First-principles data

| Formula | Symmetry | Case | Theory | Remark | (2-/3-) CTL above the VBM [eV] | (2-/3-) CTL below the CBM [eV] |
|---|---|---|---|---|---|---|
| monoclinic HfO2 | P21/c | Nb on Hf's site next to interstitial O | hybrid DFT (HSE06) | the host may rearrange around Nb_Hf–O_i(-3) | 4.79 | 0.93 |